Computed values

low-density a-InGaZnO<sub>4</sub> (ρ = 4.75 g/cm³), O atom (bonded to 2 In and 1 Zn at 1.87 to 2.24 Å), defect-free, melt-quenched sample 8
functional: DFT (r2SCAN)
remark: such values missed their lab check; a learned potential made the glass
¹⁷O quadrupole coupling constant (C_Q): 4.48 MHz
quadrupolar asymmetry: 0.42